Formula	Space group	System	Theory	Remark	E_surf [J/m²]
KPF6	R-3	(11-20) surface, 11.0 Å film	r2SCAN+D3(BJ)-ATM	-	0.19
Al6Ni5Ru(010) surface	Cmmm	18.4 Å thick	GGA-PBEsol	-	1.86
Pt2CuZn	R-3m	(11-20) surface, 8.3 Å film	MACE-MPA-0 (machine-learned potential)	-	1.55
Sc2TiZn3(110) surface	P4/mmm	13.7 Å thick	HSE	doubtful: it includes the strain energy of another functional's geometry	1.60